| Crystal | Space group | Functional | Calculated band-gap energy [eV] |
|---|---|---|---|
| cubic CoMnCr<sub>4</sub>S<sub>8</sub> | F-43m | HSE06 | 1.97 |
| rhombohedral Cu<sub>2</sub>Cr<sub>3</sub>TiSe<sub>8</sub> | R-3m | HSE06 | 0.00 |
| HgCd3S4 | P-43m | HSE06 | 1.66 |
| orthorhombic Hg<sub>3</sub>Te<sub>2</sub>S | Imm2 | HSE06 | 0.00 |
| hexagonal ScZrTi | P-6m2 | r²SCAN | 0.00 |
| orthorhombic RbLiCmO<sub>3</sub> | Cmcm | HSE06 | 0.69 |
| rhombohedral La<sub>2</sub>NF | R-3m | HSE06 | 0.00 |
| monoclinic CsCmW<sub>2</sub>O<sub>8</sub> | C2/c | HSE06 | 5.04 |
| orthorhombic Hf<sub>5</sub>Rh<sub>6</sub>Pd | Immm | r²SCAN | 0.00 |
| tetragonal Cu<sub>2</sub>FeGeTe<sub>4</sub> | I-42m | HSE06 | 0.63 |
| Zr3N | Cmme | r²SCAN | 0.00 |
| LiAg2ScF6 | P21/c | r²SCAN | 2.94 |
| cubic Zr<sub>3</sub>Pd | Pm-3n | r²SCAN | 0.00 |
| triclinic Y<sub>4</sub>Zr<sub>3</sub>O<sub>12</sub> | P-1 | HSE06 | 5.87 |
| rhombohedral RaHf(BO<sub>3</sub>)<sub>2</sub> | R-3c | HSE06 | 6.06 |
| orthorhombic La<sub>2</sub>Rh<sub>4</sub>Ga<sub>3</sub> | Cmce | r²SCAN | 0.00 |
| monoclinic TlAc(BO<sub>3</sub>)<sub>2</sub> | C2/c | HSE06 | 2.64 |
| orthorhombic Mn<sub>2</sub>Co | Imma | r²SCAN | 0.00 |
| KZn4P3 | R-3m | GW (G₀W₀@r²SCAN) | 1.30 |
| monoclinic CaSnGe<sub>2</sub>O<sub>6</sub> | C2/c | HSE06 | 2.57 |
| tetragonal HgCdSnSe<sub>4</sub> | I-4 | HSE06 | 1.28 |
| rhombohedral CsGaAl<sub>2</sub>Cl<sub>8</sub> | R-3 | HSE06 | 5.42 |
| monoclinic NaO8P2Pu | C2/m | r²SCAN | 0.84 |
| Ti6Ir5Zn | C2/m | r²SCAN | 0.00 |